single hydrogen atom at an oxygen vacancy site in amorphous In-Sn-Zn oxide, cation ratio In:Sn:Zn = 3:1:2, charge +1, H coordinated by 2 In (1.83 Å, 1.84 Å), nearest-neighbour O of H at 2.66 Å | r²SCAN (remark: a learned potential made the glass; this method's wavenumbers just missed their lab check) | highest harmonic wavenumber of H 1680 cm-1 | Bader charge of H -0.41 e
Pca2₁ HfO₂ with 3.12% Sr on cation sites, compensated by vacancies on 1.56% of O sites, ε = -1% (biaxial), (111) film, Hf₃₁SrO₆₃ SQS supercell, uniform P reversal, oxygen moving across the cation planes via a Pbcm structure | LDA (remark: not checked against measurements) | switching barrier 152.5 meV per formula unit | energy of the reversed state relative to the start, with the dopants left in place -0.7 meV per formula unit | spontaneous polarization (half the charge switched along c) 64.4 μC/cm²